Calculated properties

compound, symmetry, case, functional, remark, result
monoclinic intermetallic Ag3Al, C2/m, "aluminum-site cadmium, 1-in-8 replacement", HSEsol, -, "near-Fermi-level density of states (DOS, window half-width ≈ 0.4 eV) 0.242 states/eV per atom"
orthorhombic Y3GeC(100) slab, Cmcm, 5.5 Å thick layer, DFT-LDA, -, "near-Fermi-level density of states (DOS, window half-width ≈ 0.4 eV) 0.825 states/eV per atom"
cubic intermetallic Mo6PtAg, Pm-3, "neutral silver-on-platinum antisite defect, 32-atom supercell", HSE06 hybrid DFT, -, "near-Fermi-level density of states (DOS, window half-width ≈ 0.4 eV) 0.659 states/eV per atom"
Sn3CuO4 (tin copper oxide), -, "oxygen-site arsenic (next to 1 Cu) in a sheet, dopant: As, 12.5%", r2SCAN meta-GGA, -, "near-Fermi-level density of states (DOS, window half-width ≈ 0.4 eV) 0.376 states/eV per atom"
cubic Ti4Co7Ge6 (titanium cobalt germanide), Im-3m, "titanium-site lithium, 1-in-8 replacement", r2SCAN meta-GGA, -, "near-Fermi-level density of states (DOS, window half-width ≈ 0.4 eV) 0.509 states/eV per atom"
hexagonal YbPt2B (ytterbium platinum boride), P6_222, -, HSE06 hybrid DFT, -, "near-Fermi-level density of states (DOS, window half-width ≈ 0.4 eV) 0.755 states/eV per atom"
Nb2Ge, I4/mcm, -, TM, -, "near-Fermi-level density of states (DOS, window half-width ≈ 0.4 eV) 0.717 states/eV per atom"
monoclinic RuPt4NiSi4 (ruthenium platinum nickel silicide), Pm, -, DFT (PBEsol), -, "near-Fermi-level density of states (DOS, window half-width ≈ 0.4 eV) 0.422 states/eV per atom"
CaRu2C2, I4/mmm, "neutral Ca-on-Ru antisite, 25-atom cell", mBEEF, -, "near-Fermi-level density of states (DOS, window half-width ≈ 0.4 eV) 0.347 states/eV per atom"
rhombohedral barium bismuthate, R-3, "bismuth-site zirconium (site 1 of 2), 1-in-8 replacement", DFT (PBEsol), -, "near-Fermi-level density of states (DOS, window half-width ≈ 0.4 eV) 0.102 states/eV per atom"
HfWNbC3, P3m1, "N substituting for C (next to 3 Hf and 3 W), 16.7% N", HSE06 hybrid DFT, -, "near-Fermi-level density of states (DOS, window half-width ≈ 0.4 eV) 0.251 states/eV per atom"
rhombohedral Pt3Te8 (platinum telluride), R-3, "neutral missing platinum atom, 33-atom supercell", r2SCAN meta-GGA, -, "near-Fermi-level density of states (DOS, window half-width ≈ 0.4 eV) 0.452 states/eV per atom"
tetragonal SrIr2Ge2 (strontium iridium germanide), I4/mmm, "iridium-site silver, 1-in-10 replacement", AM05, -, "near-Fermi-level density of states (DOS, window half-width ≈ 0.4 eV) 0.398 states/eV per atom"
triclinic CuAg3Pb2Te6 (copper silver lead telluride), P1, -, AM05, -, "near-Fermi-level density of states (DOS, window half-width ≈ 0.4 eV) 0.501 states/eV per atom"
trigonal dititanium nitride (Ti2N), P-3m1, "nitrogen-site carbon, 1-in-9 replacement", DFT (PBEsol), -, "near-Fermi-level density of states (DOS, window half-width ≈ 0.4 eV) 0.825 states/eV per atom"
orthorhombic ZrNbFe2AsP, Pmn2_1, -, SCAN, -, "near-Fermi-level density of states (DOS, window half-width ≈ 0.4 eV) 0.625 states/eV per atom"
trigonal Nb3V2CN4, P3m1, -, DFT (PBEsol), -, "near-Fermi-level density of states (DOS, window half-width ≈ 0.4 eV) 0.393 states/eV per atom"
ZrPdSi, P31m, "Ga substituting for Si (next to 6 Pd and 3 Zr), 1 in 9", DFT (PBEsol), -, "near-Fermi-level density of states (DOS, window half-width ≈ 0.4 eV) 0.508 states/eV per atom"
trigonal intermetallic MoRu5Co, P3m1, "ruthenium-site copper (site 4 of 10), dopant: Cu, 3.33%", r2SCAN meta-GGA, -, "near-Fermi-level density of states (DOS, window half-width ≈ 0.4 eV) 0.943 states/eV per atom; electron spin polarization in an energy window around E_F -3.94 %; largest local magnetic moment (spin contribution) 1.812 Bohr magnetons"
tetragonal intermetallic Ta3NbMo2, P4/mmm, "neutral niobium-on-tantalum antisite defect (14-fold site), 24-atom supercell", HSE06 hybrid DFT, -, "near-Fermi-level density of states (DOS, window half-width ≈ 0.4 eV) 0.838 states/eV per atom"
tetragonal intermetallic V5Rh4Pd, P4/mmm, "vanadium-site titanium (site 1 of 3), dopant: Ti, 10%", OFR2, -, "near-Fermi-level density of states (DOS, window half-width ≈ 0.4 eV) 1.100 states/eV per atom"
trigonal intermetallic Mg2Ga, P31m, "neutral magnesium-on-gallium antisite defect (site 2 of 2), 54-atom supercell", HSE06 hybrid DFT, "doubtful: the cells may differ in a second way, such as a distortion that only some of them made, so their differences needn't come from the stated change", "near-Fermi-level density of states (DOS, window half-width ≈ 0.4 eV) 0.280 states/eV per atom"
Ta2TiSiC4, P3m1, "W substituting for Ta (site 1 of 2), 1 in 8", r2SCAN meta-GGA, -, "near-Fermi-level density of states (DOS, window half-width ≈ 0.4 eV) 0.394 states/eV per atom"
hcp ruthenium, -, "manganese substitutional, 1-in-36 replacement", DFT (PBEsol), -, "near-Fermi-level density of states (DOS, window half-width ≈ 0.4 eV) 0.780 states/eV per atom"
trigonal Zr10Si7 (zirconium silicide), P-31m, "neutral carbon in an interstitial position, 34-atom supercell", HSE06 hybrid DFT, -, "near-Fermi-level density of states (DOS, window half-width ≈ 0.4 eV) 0.475 states/eV per atom"
HfTiGe, P31m, -, SCAN+rVV10, -, "near-Fermi-level density of states (DOS, window half-width ≈ 0.4 eV) 0.605 states/eV per atom"
triclinic Sn3Si4C3, P1, -, r2SCAN meta-GGA, -, "near-Fermi-level density of states (DOS, window half-width ≈ 0.4 eV) 0.179 states/eV per atom"
hexagonal Fe3Al2Ge (iron aluminum germanide), P6_3/mmc, "iron-site nickel, 1-in-18 replacement", r2SCAN+rVV10, -, "near-Fermi-level density of states (DOS, window half-width ≈ 0.4 eV) 0.492 states/eV per atom; electron spin polarization in an energy window around E_F -19.06 %; net μ_spin per cell 32.16 Bohr magnetons; largest local magnetic moment (spin contribution) 2.211 Bohr magnetons"
tetragonal intermetallic Ti2Pt, I4/mmm, -, r2SCAN+rVV10, -, "near-Fermi-level density of states (DOS, window half-width ≈ 0.4 eV) 0.635 states/eV per atom"
AlB2-type vanadium diboride, -, "boron-site nitrogen, 1-in-16 replacement", DFT (PBEsol), -, "near-Fermi-level density of states (DOS, window half-width ≈ 0.4 eV) 0.504 states/eV per atom"
CdI2-type zirconium ditelluride, -, "zirconium-site gallium, dopant: Ga, 25%", HSE06+D3(BJ), -, "near-Fermi-level density of states (DOS, window half-width ≈ 0.4 eV) 0.336 states/eV per atom"
monoclinic Ba2Bi5As (barium bismuth arsenide), Cm, -, GAM, -, "near-Fermi-level density of states (DOS, window half-width ≈ 0.4 eV) 0.333 states/eV per atom"